Simulation summary

Formula & Case & Method & Remark & Result \\
\hline
parallel bilayer of Bi2SeTe2 in AbCaB AbCaB stacking & site order: bottom to top, uppercase = anion & rev-vdW-DF2 & not checked against measurements; sensitive to the choice of valence shells & energy relative to AbCaB CaBcA stacking 33.32 meV per unit cell; vertical separation between the closest atomic planes of neighboring layers 3.136 Å \\
parallel bilayer of Bi2Te3 in AbCaB BcAbC stacking & site order: bottom to top, uppercase = anion & optB86b-vdW & not checked against measurements; sensitive to the choice of valence shells & energy relative to AbCaB CaBcA stacking 167.80 meV per unit cell; vertical separation between the closest atomic planes of neighboring layers 3.849 Å \\
a parallel bilayer of Bi2Se3 in AbCaB BcAbC stacking & sites lettered from the bottom, anions in capitals & HSE06-D3(BJ) on r²SCAN+rVV10 geometries & not checked against measurements; sensitive to the layer spacing, which this method didn't relax & energy relative to AbCaB CaBcA stacking 197.52 meV per unit cell \\